r²SCAN gives the (011) surface of CoPtP in Pmn21 (no spin) a surface formation energy of 1.63 J/m2.

r²SCAN+rVV10 predicts that the (0 1 0) facet of tin monosulfide (SnS) in Ama2 has a surface formation energy of 0.24 J/m2.

PBEsol gives the W2Co3Ge (11-21) surface in P63/mmc (spin polarisation off) a surface formation energy of 2.99 J/m2.

r²SCAN+rVV10 predicts that the (01-11) surface of KLa2SbTe2 in P-3m1 has a surface formation energy of 0.61 J/m2.

r²SCAN predicts that the Gd12CuIn3O24 (2-1-13) surface in R-3 (remark: may be polar) has a surface formation energy of 1.26 J/m2.

r²SCAN predicts that the B23C18N23 (1 3 0) surface in Cm has a surface formation energy of 1.76 J/m2.

r²SCAN+rVV10 predicts that the (01-13) surface of Pt3Ag2Au4 in P-3m1 has a surface formation energy of 1.46 J/m2.

r²SCAN gives the (1 1 -1) facet of YAM (Y4Al2O9) in P21/c a surface formation energy of 1.38 J/m2.

r²SCAN predicts that the Pd2AuAl (0 0 1) surface in P4/nmm has a surface formation energy of 1.01 J/m2.

r²SCAN predicts that the Ti4As3 (2 1 1) surface in I-43d has a surface formation energy of 1.45 J/m2.

r²SCAN gives the Ti3AgAu2Al3 (1 0 0) surface in Cmcm a surface formation energy of 1.37 J/m2.

r²SCAN predicts that the Mo2GeC (10-10) surface in P63/mmc has a surface formation energy of 1.41 J/m2.

r²SCAN predicts that the (100) surface of LuAlO3 in Pnma has a surface formation energy of 1.75 J/m2.

r²SCAN gives the Zr3AlSi5 (1 3 0) surface in Cmcm a surface formation energy of 1.79 J/m2.

r²SCAN+rVV10 gives the NaTa6Ni30Cu6Te6 (0 0 1) surface in Cmmm (spin polarisation off) a surface formation energy of 0.23 J/m2.

PBEsol gives the ordered Ti3In0.5Ga0.5 (1 0 0) surface in Pm-3 a surface formation energy of 2.01 J/m2.